DFT results

With RPA, on RPBE's structures, we obtain for the (001) face of HfGe (space group Pnma) (sites: 1) a H adsorption energy (RPA) of 0.08 eV.
With DFT-r2SCAN, we obtain for Nb$_{3}$Ge$_{2}$ (space group P4/mbm) a cell volume per atom of 17 Å³/atom.
Calculations on Bi$_{3}$SbO$_{7}$ (space group P$\bar{1}$) with derived from a search for surface states (r²SCAN) yield a semilocal E$_{g}$(surface)/E$_{g}$(bulk) of 99 %.
Calculations on SrLa$_{2}$Ta$_{2}$N$_{6}$ (space group I4/mmm) with DFT-HSE06 yield a calculated E$_{g}$^dir of 0.87 eV and a calculated band gap with SOC of 0.84 eV.
Calculations on ReSbO6 (space group P21/m) with DFT-r2SCAN yield a net magnetization of 0.0 μ_B/atom.
Calculations on Mg4ZnSe5 (space group Cmc21) with r²SCAN+rVV10 yield a cell volume per atom of 25 Å³/atom.
With DFT-r2SCAN, we obtain for Nb$_{2}$GaC MAX phase (space group P6$_{3}$/mmc) (face: (0 0 1)) a surface energy of the most stable (001) termination of 1.93 J m⁻² and a (001) work function for the energetically most favorable termination of 4.39 eV.
Calculations on BaZn$_{2}$Si$_{2}$O$_{7}$ (space group Cmcm) with r²SCAN, of the electrons alone, at long wavelengths yield a birefringence of 0.047 and an index of refraction of 1.698.
Calculations on HfZrO$_{4}$ (space group P2$_{1}$) with DFT-r2SCAN yield a bulk modulus B$_{0}$ of 197 GPa.
With DFT-r2SCAN, we obtain for La2Ir (space group I4/m) a calculated bandgap energy of 0.0 eV.
With DFT-r2SCAN, we obtain for the (001) face of KHo(CO$_{3}$)$_{2}$ (space group C2/c) (remark: 4f levels left out) an ionization potential of 6.8 eV.
With the study of doping limits (r²SCAN, against HSE06's band edges), we obtain for TiO$_{2}$-II an E$_{C}$ − E$_{F}$ at the n-type doping limit of -0.19 eV and an E$_{F}$ − E$_{V}$ at the p-type doping limit of 1.58 eV.
Calculations on the (20$\bar{1}$) face of Fe$_{3}$Ga$_{4}$ (space group C2/m) with DFT-r2SCAN yield an E$_{ad}$ of F using r²SCAN of -0.958 eV.
With r²SCAN+rVV10, we obtain for CaPbO$_{2}$ (space group Pmmn) a net magnetization of 0.0 μ_B/atom.
With DFT-r2SCAN, we obtain for Ba$_{2}$CdSe$_{3}$ (space group Pnma) a bulk modulus B$_{0}$ of 38 GPa.
With DFT-PBEsol, we obtain for the (11$\bar{2}$0) face of C14 Mo$_{2}$Co$_{3}$Si (spin polarization neglected) a work function φ of 4.6 eV.
With HSEsol, we obtain for Ag$_{15}$CdIn$_{15}$SnSe$_{16}$S$_{16}$ (space group C2) (spin polarization neglected) an enthalpy of formation of -0.5 eV atom⁻¹.
With r²SCAN0, we obtain for LiCa$_{24}$Mg$_{7}$O$_{32}$ (space group Fmmm) a calculated bandgap energy of 0.0 eV.
With DFT-r2SCAN, we obtain for the (111) face of L12 Ni$_{3}$Si (remark: on (111), next to Ni) a r2SCAN H$_{2}$O* dissociation barrier of 0.80 eV, a H$_{2}$O dissociation barrier starting from the gas-phase molecule at the r2SCAN level of 0.35 eV, a r2SCAN dissociative adsorption energy of H$_{2}$O (adjacent fragments) of -0.84 eV and an E$_{TS}$ for H$_{2}$O dissociation in r2SCAN of 0.354 eV.
Calculations on Hf$_{5}$MoSi$_{4}$ (space group P4/m) with DFT-r2SCAN yield an enthalpy of formation of -0.8 eV atom⁻¹.
With r²SCAN+rVV10, we obtain for Hg$_{3}$In$_{2}$Se$_{6}$ (space group C2) a shear elastic modulus of 14 GPa and an E-modulus of 38 GPa.
With DFT-r2SCAN, we obtain for the (11-23) surface of AlB2-type CrB2 (space group P6/mmm) a work function φ of 4.7 eV. Experimentally, CrB2 (P6/mmm) has a work function of 3.2 eV (298 K).
With DFT-r2SCAN, we obtain for rock-salt LiCl a crystallographic density D$_{x}$ of 2.11 g/cc, an energy relative to competing phases of -2017 meV per atom and a crystal binding energy relative to isolated atoms of 3.51 eV atom⁻¹. Experiment gives LiCl (Fm-3m) a density of 2.068 g/cm³ (single crystal, 295 K) and a cohesive energy of 3.65 eV per atom (from formation heats).
Calculations on Ta$_{16}$C$_{8}$SbAs$_{7}$ (space group P$\bar{6}$m2) with DFT-PBEsol yield a bulk modulus B$_{0}$ of 232 GPa.